Calculated properties

Crystal  Symmetry  Case  Functional  Remark  Result
metathesis reaction WOF4 + In(CH3)3 → WO(CH3)F3 + In(CH3)2F in the gas phase  -  -  PBE0-D3(BJ)//ωB97X-D3(BJ)  not checked against measurements  reaction enthalpy at 298 K 15.6 kJ/mol
periclase (MgO)  -  B-F pair (B_Mg–F_O), charge -1, spin 1/2, about Cs symmetry, nucleus: O with 5 Mg at 1.95 to 2.06 Å, 2.56 Å from the atom with the most spin, mean of 2 alike  HSE06  -  net p spin on the atom (in its PAW sphere) 0.013 electrons
rhombohedral LaAlO3  R-3c  interstitial Ru  G0W0@r2SCAN + r2SCAN relaxation energies  a lower state may be missing; less sure for a partly filled d or f shell; r2SCAN misplaces the host's 4f levels; the host's gap may be too narrow; not converged with the cell's size; not checked against measurements  transition level above valence band (+1/0) 3.11 eV
adsorbed Al monomer on compressively strained Ta(110) (1.5%, biaxial)  -  -  r2SCAN+rVV10  this method missed its lab check on metal adatoms  adsorption energy from the free atom (negative if bound) -4.015 eV
TiO2  P42/mnm, tetragonal  cleavage on the (001) plane, rutile-type, stepped cut in a 4.60 × 9.19 Å cell  PBEsol on rescaled r2SCAN geometries  not checked against measurements; may depend on the slab's thickness  relaxed work of separation (both faces together, for the lowest structure found in r2SCAN) 2.73 J/m²
restructured a-Si3N4 with NH2 and NH  -  one impact of a neutral 25 eV He atom, normal impact, aimed 0.1 Å from the top Si atom, perpendicular distances of the path 0.60 Å to H 0.7 Å above the top and 0.66 Å to N level with the top, slab temperature 0 K, depth zero at the host's highest atom, positive into the slab, negative above  r2SCAN molecular dynamics  one trajectory, not a mean; a learned potential made the glass  gain in potential energy (at 10.8 fs) 6.12 eV; gain in potential energy (at 13.3 fs) 3.66 eV; gain in potential energy (at 23.3 fs) 3.22 eV; gain in potential energy (at 32.9 fs) 5.06 eV; gain in potential energy (at 44.9 fs) 6.41 eV; gain in potential energy (at 54.5 fs) 4.91 eV
Si–O bond cleavage in Si(OSiH3)F2-OSiH3 (a cluster model of SiO2) by H3PO4 in aqueous solution  -  no additional explicit waters, 1 M etchant, associative alternative to the lowest path found  PBE0-D3(BJ)/SMD//B3LYP-D4  this method missed its lab check  Gibbs energy barrier at 25 °C (largest rise from the reactants or any minimum reached first) 65.6 kJ/mol
inward diffusion of B at the Mo/Si-terminated tetragonal MoSi2(110) surface  -  1.9 B nm⁻², initial state: lowest-energy site ≤ 2.15 Å deep, final state: lowest-energy site 2.15–4.3 Å deep  RPBE on rescaled rev-vdW-DF2 geometries  not checked against measurements; metastable, as a structure with a displaced host atom lies lower; the saddle leads to a state with a displaced host atom  overall barrier (without zero-point energy) 1.86 eV
Al(CH3)I2 adsorbed on Al/Cu-terminated θ-CuAl2(101)  -  -  detailed balance with unit sticking on r2SCAN+rVV10//rev-vdW-DF2  the same calculation in rev-vdW-DF2 missed its lab check on binding energies; some starts fell apart, so it may be short-lived  log10 of the desorption rate constant in s⁻¹ (200 °C) -1.9; log10 of the desorption rate constant in s⁻¹ (300 °C) 1.4; log10 of the desorption rate constant in s⁻¹ (400 °C) 3.7
fluorinated m-HfO2(001) with 7.6 bridging F/nm²  -  F atom (bonded to Hf of the surface) of reacted MoF6 (split into F5Mo (on Hf and O) and F (on Hf)), adsorption density 0.95 nm⁻²  r2SCAN on r2SCAN+rVV10 geometries  one of several forms of this termination; the surface is metastable, as it has a lower form; other products may be lower  Bader charge of F (ground state) -0.67 e; Bader charge of F (with the core hole, counting its charge) 0.04 e; adsorbate's gain of Bader electrons with the core hole (which overstates the charge transfer) 0.19
O vacancy plus N close to the interface between Al2SiO5 and the (0001) face of GaN  -  0.8 Å into amorphous Al2SiO5 from interface 1 (Ga face, (0001), of GaN)  HISS  one site in one model; a metastable level in HSE06; the same calculation in HSE06 missed its lab check  transition level above valence band of GaN (+2/+1) 2.23 eV; transition level above valence band of GaN (+1/0) 0.92 eV
clean tungsten (110) surface  -  reaction O2 → O* + O* (dissociative adsorption), surface supercell of 1.13 nm²  rev-vdW-DF2//r2SCAN+rVV10  not checked against measurements  reaction energy (from the separated reactants to the product) -7.38 eV; reaction energy (from the separated reactants to the product, at the best site found) -8.55 eV
CHCCHCHCHO on Pt(111)  -  -  rev-vdW-DF2  this method missed its lab check on binding energies  harmonic free energy of adsorption at 10 Pa (200 °C) -1.72 eV; harmonic free energy of adsorption at 10 Pa (300 °C) -1.39 eV; harmonic free energy of adsorption at 10 Pa (400 °C) -1.07 eV
H3O⁺-mediated In–N bond hydrolysis in InCl2(H2O)–NH2 (InN cluster model) in aqueous solution  -  extra explicit H2O: 3, etchant: 1 mol/L, reaction type: hydrolysis  r2SCAN-D4/SMD//B3LYP-D4  this method missed its lab check; includes the metal's uptake of water; the metal may hold too few waters  Gibbs energy of the product complex relative to the separated reactants (25 °C) -24.4 kJ/mol
an N dangling bond (backed by three Ga) with added F near the interface of Si3N4 on the polar faces of Al0.25Ga0.75N  -  1.0 Å into the Al0.25Ga0.75N from interface 2, the N face, (000-1), of Al0.25Ga0.75N against Si3N4  HISS  one site in one model; shallow levels aren't counted; a lower structure may be missing; the passivant doesn't stay bonded at the defect; the defect moves or rebonds away from this site; a nearby site is lower; a lower state of another sort isn't counted; its depth differs with its charge  stable charge with the Fermi level at the VBM of Al0.25Ga0.75N 0.00 e; stable charge with the Fermi level at the CBM of Al0.25Ga0.75N -2 e
oxygen vacancy near the interface of silicon (001) with HfO2  -  2.7 Å into the amorphous HfO2 from interface 1, the upper (001) face of Si against HfO2, total charge +1, reaction: H in the O vacancy → the vacancy + H on a nearby anion  r2SCAN  one path at one site in one model; not checked against measurements  forward barrier 2.71 eV; reverse barrier 0.79 eV; reaction energy (final less initial state) 1.91 eV
amorphous In-Zn-O with In:Zn = 1:2  -  Zn atom (bonded to 4 O; 3.00 Å from the defect) at an O vacancy with two H 4.1 and 4.2 Å away (charge 0; as two H on metals; the missing O was bonded to 4 In; the metals nearest to the vacant site are In at 2.3 Å, In at 2.6 Å, In at 2.6 Å, In at 2.8 Å and Zn at 3.0 Å)  r2SCAN  not checked against measurements; a learned potential made the glass; with the core hole its sign may differ  initial-state Zn 1s binding-energy shift (relative to its element's mean in the defect-free film) -0.26 eV; initial-state Zn 1s binding-energy shift (relative to the same atom without the defect) -0.06 eV
the aqueous cleavage of the Ge-O bond of Ge(OH)3-OGe(OH)3 (a cluster model of GeO2) by HF2⁻  -  no further explicit waters, etchant at 1 mol/L, associative path  ωB97M-V/C-PCM//B3LYP-D4  this method missed its lab check; the change with temperature is unreliable; the vibrations don't confirm a saddle; with so few waters the barrier may be far off  log10 of the Eyring rate per bond in s⁻¹ (80 °C, 1 mol/L of etchant) 7.8
the aqueous cleavage of the Si-Si bond of SiF3-Si(GeH3)3 (a cluster model of SiGe) by water  -  3 further explicit waters, in pure water, associative path  ωB97M-V/SMD//B3LYP-D4  this method missed its lab check; the change with temperature is unreliable  Gibbs energy barrier at 80 °C (largest rise from the reactants or any minimum reached first) 88.0 kJ/mol; log10 of the Eyring rate per bond in s⁻¹ (80 °C, in pure water) -0.2; Gibbs energy barrier at 160 °C (largest rise from the reactants or any minimum reached first) 102.7 kJ/mol; log10 of the Eyring rate per bond in s⁻¹ (160 °C, in pure water) 0.6
a Ga dangling bond (backed by two As and one O) near the interface of Al2O3 on cation-terminated In0.5Ga0.5As(001)  -  0.5 Å into the In0.5Ga0.5As from interface 1, the upper cation-terminated (001) face of In0.5Ga0.5As against Al2O3, total charge 0, reaction: Ga-H + H′2 → Ga-H′ + HH′  r2SCAN + transition-state theory with a kT/h prefactor  one path at one site in one model; not checked against measurements  log10 of the zero-point-corrected forward rate per second (at 125 °C) -4.1; log10 of the zero-point-corrected forward rate per second (at 400 °C) 3.1; log10 of the zero-point-corrected reverse rate per second (at 125 °C) -3.9; log10 of the zero-point-corrected reverse rate per second (at 400 °C) 3.2
a free-standing (110) film of 6 cation layers cut from rutile (P42/mnm) TiO2  -  2×1 cell, bare, doped with 2 Sc for Ti and 1 O vacancy per 38 Å² cell, dopants in the outermost cation layer  PBEsol on r2SCAN+rVV10 geometries  not checked against measurements  solution energy (taking up bixbyite Sc2O3 and giving off rutile TiO2) 0.728 eV per Sc; change on doping in the vacuum-level step (face near the dopants minus far face) -0.63 eV
amorphous Ga-Zn-O with Ga:Zn = 1:1  -  Zn atom (bonded to 4 O; 3.25 Å from the defect) at interstitial H (charge -1; as H on metal; nearest metals Ga at 1.6 Å, Zn at 2.2 Å, Ga at 2.5 Å, Zn at 2.9 Å and Zn at 3.0 Å)  r2SCAN  not checked against measurements; a learned potential made the glass; usually not the lowest form at this charge; without the cell's charged background, about 0.2 eV higher per unit of positive charge; with the core hole its sign may differ  initial-state Zn 1s binding-energy shift (relative to its element's mean in the defect-free film) 0.74 eV; initial-state Zn 1s binding-energy shift (relative to the same atom without the defect) -0.31 eV
Zn2SnO4 (P4122) with 6.25% of the Zn sites occupied by W (1.5×10²¹ cm⁻³)  -  dopants: neutral and periodic, site neighbors: 6 O, lattice: undoped r2SCAN, site symmetry: 2, SOC: off  LAK on r2SCAN geometries  not checked against measurements  mean energy of the majority-spin W d level in the conduction band (above the valence band edge) 2.59 eV; bottom of the majority-spin W d level in the conduction band (above the valence band edge) 2.30 eV; top of the majority-spin W d level in the conduction band (above the valence band edge) 2.76 eV; filling of the majority-spin W d level in the conduction band 100 %; share on W of the majority-spin W d level in the conduction band 77 %
bilayer of a-SiO2 on top of a-InGaZnO4  -  added N atom (bonded to 2 O at 1.22 to 1.26 Å and 1 In at 2.45 Å; 0.9 Å into the amorphous InGaZnO4 from the interface) at an O vacancy with added N (charge +5; 0.9 Å into the amorphous InGaZnO4 from the interface) in a stack  HSE06  one small model of the interface; includes a wider rearrangement of the stack; an unsure alignment; atoms move off their sites  intrinsic-atomic-orbital (IAO) charge of N (ground state) 0.36 e